When ordered In0.5Ga0.5N [P-4m2] is calculated with GFN1-xTB (tight binding), the G_H is 39.82 GPa, the Young's modulus E in the Hill approximation is 103.7 GPa, the energy relative to the composition-weighted average of GaN and InN in their F-43m forms is -63.30 meV per atom, the Hill-averaged Poisson ratio is 0.302, the longitudinal sound velocity v_l (polycrystalline) is 4.860 km s⁻¹ and the transverse sound velocity v_t of the polycrystalline aggregate is 2.587 km s⁻¹.

We ran PBE+D3(BJ) on BiSbSeTe2 [R3m] and found that its G_H is 25.11 GPa, its Young's modulus E in the Hill approximation is 62.46 GPa, its elastic stiffness constant C11 is 82.12 GPa, its elastic stiffness constant C12 is 21.48 GPa and its elastic stiffness constant C13 is 28.26 GPa.

We ran PBEsol on lutetium sesquioxide [R-3c] and found that its G_H is 72.73 GPa, its Young's modulus E in the Hill approximation is 189.7 GPa, its elastic stiffness constant C11 is 289.6 GPa, its elastic stiffness constant C12 is 142.8 GPa, its elastic stiffness constant C13 is 105.2 GPa and its elastic stiffness constant C33 is 205.1 GPa. Experimentally, Lu2O3 (Ia-3) has a Young's modulus of 200 GPa (ceramic). Experimentally, Lu2O3 (Mn2O3 type, Ia-3) has a shear modulus of 69.31 GPa (polycrystal, 293 K, 96% dense, resonance).

We ran PET-OMAD-S (machine-learned potential) on Cd4Zn2SeSTe4 [C2] and found that its G_H is 16.22 GPa, its Young's modulus E in the Hill approximation is 43.64 GPa, its highest Γ-point phonon frequency of the simulation cell is 253.5 cm^-1, its energy relative to the composition-weighted average of Cd2ZnSTe2 and Cd2ZnSeTe2 in their Imm2 forms is -0.540 meV per atom, its Hill-averaged Poisson ratio is 0.345 and its longitudinal sound velocity v_l (polycrystalline) is 3.480 km s⁻¹.

We ran PET-MAD-S 1.6 (machine-learned potential) on ordered Zr0.5Ti0.5Si [Pmc21] and found that its G_H is 91.26 GPa and its Young's modulus E in the Hill approximation is 223.0 GPa.

When TiWGe2Si2 [F222] is calculated with SevenNet-0 (machine-learned potential), the G_H is 56.27 GPa, the Young's modulus E in the Hill approximation is 151.9 GPa, the Hill-averaged Poisson ratio is 0.349, the longitudinal sound velocity v_l (polycrystalline) is 5.472 km s⁻¹, the transverse sound velocity v_t of the polycrystalline aggregate is 2.632 km s⁻¹ and the Debye temperature Θ_D from the average sound velocity is 359.1 K.

We ran PET-OMAD-S (machine-learned potential) on zinc-blende Si0.5Ge0.5 and found that its G_H is 46.33 GPa, its Young's modulus E in the Hill approximation is 115.7 GPa, its elastic stiffness constant C11 is 121.0 GPa, its elastic stiffness constant C12 is 54.60 GPa, its elastic stiffness constant C44 is 57.91 GPa and its Hill-averaged Poisson ratio is 0.249.

When ordered In0.5Ga0.5Sb0.25P0.75 [Cmm2] is calculated with PET-OMat-S (machine-learned potential), the G_H is 31.98 GPa, the Young's modulus E in the Hill approximation is 80.84 GPa, the highest Γ-point phonon frequency of the simulation cell is 306.8 cm^-1, the energy relative to the composition-weighted average of In4SbP3 and Ga4SbP3 in their P-43m forms is 18.27 meV per atom, the Hill-averaged Poisson ratio is 0.264 and the Vickers hardness H_V from an empirical formula is 4.829 GPa.

When Ba4Zr2SnPbO12 [I4/mmm] is calculated with SevenNet-0 (machine-learned potential), the G_H is 77.31 GPa, the Young's modulus E in the Hill approximation is 194.1 GPa, the highest Γ-point phonon frequency of the simulation cell is 740.9 cm^-1 and the energy relative to the composition-weighted average of Ba2ZrSnO6 and Ba2ZrPbO6 in their P4/mmm forms is 2.413 meV per atom.

We ran PET-MAD-S 1.6+D3(BJ) (machine-learned potential) on BiSb3Se3Te3 [Pm] and found that its G_H is 17.84 GPa and its Young's modulus E in the Hill approximation is 44.61 GPa.

When AgCu2Al3 [C2] is calculated with EAM (force field), the G_H is 36.96 GPa, the Young's modulus E in the Hill approximation is 100.4 GPa, the Hill-averaged Poisson ratio is 0.358, the longitudinal sound velocity v_l (polycrystalline) is 5.414 km s⁻¹, the transverse sound velocity v_t of the polycrystalline aggregate is 2.547 km s⁻¹ and the Debye temperature Θ_D from the average sound velocity is 343.5 K.

When LuGaO3 [R3c] is calculated with PBEsol, the G_H is 71.39 GPa, the Young's modulus E in the Hill approximation is 186.4 GPa, the elastic stiffness constant C11 is 315.0 GPa, the elastic stiffness constant C12 is 167.1 GPa, the elastic stiffness constant C13 is 93.06 GPa and the elastic stiffness constant C33 is 185.8 GPa.

When CdSnSb2 [R3m] is calculated with PET-OMat-S (machine-learned potential), the G_H is 10.08 GPa, the Young's modulus E in the Hill approximation is 27.56 GPa, the elastic stiffness constant C11 is 55.31 GPa, the elastic stiffness constant C12 is 36.23 GPa, the elastic stiffness constant C13 is 20.61 GPa and the elastic stiffness constant C33 is 50.64 GPa.

When ordered In0.75Al0.125Ga0.125N [Cm] is calculated with GFN1-xTB (tight binding), the G_H is 32.71 GPa, the Young's modulus E in the Hill approximation is 86.52 GPa, the highest Γ-point phonon frequency of the simulation cell is 471.1 cm^-1, the energy relative to the composition-weighted average of In3GaN4 and In3AlN4 in their Cm forms is -5.434 meV per atom, the Hill-averaged Poisson ratio is 0.323 and the Vickers hardness H_V from an empirical formula is 4.939 GPa.

When Al2NP [R3m] is calculated with PBE, the G_H is 52.30 GPa, the Young's modulus E in the Hill approximation is 135.3 GPa, the elastic stiffness constant C11 is 175.6 GPa, the elastic stiffness constant C12 is 77.30 GPa, the elastic stiffness constant C13 is 54.64 GPa and the elastic stiffness constant C33 is 269.1 GPa.

We ran PBE on A15 Nb3Si [Pm-3n] and found that its G_H is 76.49 GPa, its Young's modulus E in the Hill approximation is 201.1 GPa, its elastic stiffness constant C11 is 312.9 GPa, its elastic stiffness constant C12 is 114.4 GPa, its elastic stiffness constant C44 is 64.20 GPa and its Hill-averaged Poisson ratio is 0.314.

We ran SevenNet-0 (machine-learned potential) on MgScGaO4 [R3m] and found that its G_H is 60.53 GPa, its Young's modulus E in the Hill approximation is 159.9 GPa, its elastic stiffness constant C11 is 233.2 GPa, its elastic stiffness constant C12 is 118.5 GPa, its elastic stiffness constant C13 is 105.8 GPa and its elastic stiffness constant C33 is 217.0 GPa.

When La4PN3 [Pm-3m] is calculated with PBE (remark: doubtful), the G_H is 56.75 GPa, the Young's modulus E in the Hill approximation is 143.2 GPa, the Hill-averaged Poisson ratio is 0.261, the longitudinal sound velocity v_l (polycrystalline) is 5.340 km s⁻¹, the transverse sound velocity v_t of the polycrystalline aggregate is 3.035 km s⁻¹ and the Debye temperature Θ_D from the average sound velocity is 363.1 K.

We ran PET-OMat-S (machine-learned potential) on ordered InSb0.25As0.75 [P-43m] and found that its G_H is 23.03 GPa, its Young's modulus E in the Hill approximation is 59.04 GPa, its energy relative to the composition-weighted average of InSb and InAs in their F-43m forms is 13.87 meV per atom, its Hill-averaged Poisson ratio is 0.282, its Vickers hardness H_V from an empirical formula is 3.477 GPa and its longitudinal sound velocity v_l (polycrystalline) is 3.769 km s⁻¹.

When AlInPAs [Pm] is calculated with PET-OMat-S (machine-learned potential), the G_H is 34.51 GPa, the Young's modulus E in the Hill approximation is 87.61 GPa and the energy relative to the composition-weighted average of In2PAs and Al2PAs in their Pmn21 forms is 12.74 meV per atom.

We ran PBE on RuIr [P4/mmm] and found that its G_H is 225.4 GPa, its Young's modulus E in the Hill approximation is 551.8 GPa, its isotropically averaged Drude plasma energy is 9.719 eV, its in-plane Drude plasma frequency is 9.760 eV, its c-axis unscreened plasma energy is 9.637 eV and its (ρλ)_avg over directions is 3.966 10⁻¹⁶ Ω m².

When PbSn3O8 [Cmmm] is calculated with SevenNet-0 (machine-learned potential), the G_H is 65.13 GPa and the Young's modulus E in the Hill approximation is 170.9 GPa.

We ran PBEsol on Ru2GeSi [P21] and found that its G_H is 99.78 GPa, its Young's modulus E in the Hill approximation is 258.7 GPa, its Hill-averaged Poisson ratio is 0.296, its longitudinal sound velocity v_l (polycrystalline) is 6.083 km s⁻¹ and its transverse sound velocity v_t of the polycrystalline aggregate is 3.272 km s⁻¹.

We ran PET-MAD-S 1.6 (machine-learned potential) on ordered Sn0.125Ge0.375Si0.5C [R3m] and found that its G_H is 155.6 GPa, its Young's modulus E in the Hill approximation is 366.8 GPa, its elastic stiffness constant C11 is 428.8 GPa, its elastic stiffness constant C12 is 91.75 GPa, its elastic stiffness constant C13 is 52.49 GPa and its elastic stiffness constant C33 is 461.7 GPa.

When InAlO3 [R3] is calculated with SevenNet-0 (machine-learned potential), the G_H is 74.63 GPa, the Young's modulus E in the Hill approximation is 191.1 GPa, the elastic stiffness constant C11 is 304.9 GPa, the elastic stiffness constant C12 is 124.7 GPa, the elastic stiffness constant C13 is 63.65 GPa and the elastic stiffness constant C33 is 222.6 GPa.

When ordered Mg0.75Cd0.25S0.25Se0.25Te0.5 [Pmm2] is calculated with PET-MAD-S 1.6+D3(BJ) (machine-learned potential), the G_H is 15.07 GPa, the Young's modulus E in the Hill approximation is 40.66 GPa, the highest Γ-point phonon frequency of the simulation cell is 338.3 cm^-1 and the energy relative to the composition-weighted average of Cd4SSeTe2 and Mg4SSeTe2 in their Pmm2 forms is 4.070 meV per atom.

We ran PET-OMat-S (machine-learned potential) on ordered Hg0.5Zn0.5Se [P3m1] and found that its G_H is 18.73 GPa, its Young's modulus E in the Hill approximation is 49.64 GPa, its elastic stiffness constant C11 is 70.00 GPa, its elastic stiffness constant C12 is 36.71 GPa, its elastic stiffness constant C13 is 30.72 GPa and its elastic stiffness constant C33 is 91.47 GPa.

We ran Stillinger-Weber (force field) on Cd6TeSSe4 [Cm] and found that its G_H is 29.87 GPa, its Young's modulus E in the Hill approximation is 75.28 GPa, its highest Γ-point phonon frequency of the simulation cell is 353.4 cm^-1, its energy relative to the composition-weighted average of Cd3SSe2 and Cd3TeSe2 in their Cm forms is 2.111 meV per atom, its Hill-averaged Poisson ratio is 0.260 and its longitudinal sound velocity v_l (polycrystalline) is 4.038 km s⁻¹.

We ran CHGNet 0.3.0 (machine-learned potential) on VSn3O8 [Immm] and found that its G_H is 48.76 GPa, its Young's modulus E in the Hill approximation is 132.2 GPa, its highest Γ-point phonon frequency of the simulation cell is 687.6 cm^-1, its energy relative to the composition-weighted average of VO2 and SnO2 in their P42/mnm forms is -13.31 meV per atom, its Hill-averaged Poisson ratio is 0.355 and its longitudinal sound velocity v_l (polycrystalline) is 5.939 km s⁻¹.

When ordered Hg0.5Zn0.5Se0.5Te0.25S0.25 [R3m] is calculated with LDA (remark: doubtful: the k-mesh, or the interpolation on it, may be too coarse), the G_H is 11.19 GPa, the Young's modulus E in the Hill approximation is 31.82 GPa, the elastic stiffness constant C11 is 83.03 GPa, the elastic stiffness constant C12 is 64.95 GPa, the Hill-averaged Poisson ratio is 0.421 and the longitudinal sound velocity v_l (polycrystalline) is 3.420 km s⁻¹.

We ran SevenNet-0 (machine-learned potential) on ordered PtGe0.5Si0.5 [Pmn21] and found that its G_H is 17.90 GPa and its Young's modulus E in the Hill approximation is 51.44 GPa.

When LiAgTaNbO6 [R3] is calculated with r2SCAN, the G_H is 53.63 GPa, the Young's modulus E in the Hill approximation is 139.4 GPa, the elastic stiffness constant C11 is 196.7 GPa, the elastic stiffness constant C12 is 67.02 GPa, the elastic stiffness constant C13 is 73.88 GPa and the elastic stiffness constant C33 is 221.4 GPa.